r2SCAN+rVV10 predicts that NiPdTe2 (space group Immm) has a Fermi-level DOS including spin-orbit effects of 0.40 per eV per atom.
r2SCAN+rVV10 predicts that PdPtTe (space group C2/m) has a Fermi-level DOS including spin-orbit effects of 0.44 per eV per atom.
r2SCAN gives Ti4TaN4 (space group I4/m) a Fermi-level DOS including spin-orbit effects of 0.39 per eV per atom and a binding energy per atom relative to free atoms (SOC included) of 6.72 eV per atom.
r2SCAN+rVV10 predicts that Sb2AsSe (space group Cm) has a Fermi-level DOS including spin-orbit effects of 0.32 per eV per atom.